## H/Si(111) (initially one H atop each surface Si) with 0.9 × 10¹⁴ cm⁻² of the H replaced by Cl, recoil ejection of Cl from the surface, outermost Cl coordinated to 1 Si of the surface, kicked straight out along the normal, lateral cell area 1.15 nm², 0 K
r2SCAN molecular dynamics results
remark: this method missed its lab check on differences between elements' cohesive energies
threshold recoil energy Eth: 4.76 eV
ratio of the recoil energy threshold to the removal energy with atoms held fixed: 1.14